r²SCAN+SOC run on Pd1 Ta1 in P4/nmm, (100) surface plane, 8.2 Å thin film finished: surface energy σ = 2.7 J/m²
HISS run on Cd1 In2 O4 in I41/amd, Cr_Cd center, sublattice concentration 1/4 (remark: doubtful) finished: theoretical max. energy gap near EF = 1.883 eV